According to HSE06, a Zn_Ti center in rhombohedral BaTiO3 has a nearest-neighbour Zn–O distance, charge state -2 of 2.10 angstrom and a Zn dopant offset from the lattice site at q = -2 of 0.08 angstrom.
According to DD-RSH-CAM, a Zn_Nb center in B-Nb2O5 [#15] has a nearest-neighbour Zn–O distance, charge state 0 of 1.97 angstrom, a Zn dopant offset from the lattice site at q = 0 of 0.50 angstrom, a nearest-neighbour Zn–O distance, charge state -3 of 1.97 angstrom and a Zn dopant offset from the lattice site at q = -3 of 0.08 angstrom.
According to HSE06, a Zn_Si center in tetragonal ZrSiO4 [#141] (remark: this charge state isn't settled) has a nearest-neighbour Zn–O distance, charge state 0 of 1.81 angstrom, a Zn dopant offset from the lattice site at q = 0 of 0.08 angstrom, a nearest-neighbour Zn–O distance, charge state -1 of 1.82 angstrom, a Zn dopant offset from the lattice site at q = -1 of 0.20 angstrom, a nearest-neighbour Zn–O distance, charge state -2 of 1.86 angstrom and a Zn dopant offset from the lattice site at q = -2 of 0.00 angstrom.